Computed values

DFT (r2SCAN) run on SnPt2Mg2 in Immm, orthorhombic, 119Sn Mössbauer effect finished: isomer shift (IS) at the Sn site relative to CaSnO3 or SnO2 = 1.73 mm/s, Mössbauer quadrupole splitting of tin = -2.43 mm/s, principal EFG component Vzz at the Sn site = 27.9 ×10²¹ V/m², asymmetry parameter of the electric field gradient at Sn = 0.55
DFT (r2SCAN) run on Sn2In3Fe2Hf4 in P2/m, monoclinic, 119Sn Mössbauer effect finished: isomer shift (IS) at the Sn site relative to CaSnO3 or SnO2 = 1.86 mm/s, Mössbauer quadrupole splitting of tin = 1.21 mm/s, principal EFG component Vzz at the Sn site = -14.5 ×10²¹ V/m², asymmetry parameter of the electric field gradient at Sn = 0.17
DFT (r2SCAN) run on SnNiSc in P-62m, hexagonal, 119Sn Mössbauer effect finished: isomer shift (IS) at the Sn site relative to CaSnO3 or SnO2 = 1.64 mm/s, Mössbauer quadrupole splitting of tin = 0.89 mm/s, principal EFG component Vzz at the Sn site = -9.48 ×10²¹ V/m², asymmetry parameter of the electric field gradient at Sn = 0.94
DFT (r2SCAN) run on SnAg2BaS4 in I222, orthorhombic, 119Sn Mössbauer effect finished: isomer shift (IS) at the Sn site relative to CaSnO3 or SnO2 = 1.35 mm/s, Mössbauer quadrupole splitting of tin = -0.02 mm/s, principal EFG component Vzz at the Sn site = 0.20 ×10²¹ V/m², asymmetry parameter of the electric field gradient at Sn = 0.03